First-principles data

Q: What does HSE06-D3(BJ)//r2SCAN+rVV10 give for the reaction N-H* + ZrCl4 → N-ZrCl3* + HCl (first ligand exchange) on α-cristobalite SiO2(101) functionalized with 4.9 NH2 groups per square nanometer (1.63 nm² cell) (remark: the surface is metastable, as it has a lower form)?
A: The slab LUMO energy relative to vacuum after the reaction step (any gaseous product removed) is -2.28 eV.

Task: estimate the HSE06-D3(BJ)//r2SCAN+rVV10 result for the reaction GeH4(g) + Cl* → GeH3* + HCl(g) (exchange with a surface group; the two bonds swap partners) at a surface Si atom on Cl:Si(111) surface (1.15 nm² cell) (remark: its k-points omit Γ, so the gap may be too wide).
Answer: slab LUMO energy relative to vacuum after the reaction step (any gaseous product removed) -4.50 eV